Simulation summary

When Al₂Co₃Fe (P4/mmm) is calculated with DFT (r2SCAN), the elastic constant (C11) is 318 GPa, the elastic constant (C12) is 120 GPa, the elastic constant (C13) is 135 GPa, the elastic constant (C33) is 289 GPa, the elastic constant (C44) is 155 GPa and the elastic constant (C66) is 158 GPa.
When PdY₅S₄ (C2/m) is calculated with DFT (r2SCAN), the elastic constant (C46) is -15.1 GPa.
We ran DFT (r2SCAN) on Y2ScHf3N6 (C2/m) and found that its elastic constant (C44) is 190 GPa, its elastic constant (C55) is 160 GPa, its elastic constant (C66) is 158 GPa, its elastic constant (C15) is 11.1 GPa, its elastic constant (C25) is -7.2 GPa and its elastic constant (C35) is -6.8 GPa.
We ran r2SCAN+rVV10 on Ag₄Rb₃Cl₉ (R3̄m) and found that its elastic constant (C11) is 49.2 GPa, its elastic constant (C12) is 25.8 GPa, its elastic constant (C13) is 23.8 GPa, its elastic constant (C33) is 54.6 GPa, its elastic constant (C44) is 5.5 GPa and its elastic constant (C14) is -0.7 GPa.